Calculated properties

Ga substituting for Zn (site 1 of 3) in Hf6CuZn5 (C2/m) (1 in 10) was studied in mBEEF, where its density of states within about 0.4 eV of the Fermi energy equals 0.574 states/eV per atom.

Within DFT (LDA), a Ni_Ti[0] center in tetragonal Ti2NiZn5 (I4/mmm) (32-atom cell) is found to have a density of states within about 0.4 eV of the Fermi energy of 0.674 states/eV per atom, a total magnetic moment per cell of 0.000 μB and a highest spin moment of any atom of 0.000 μB.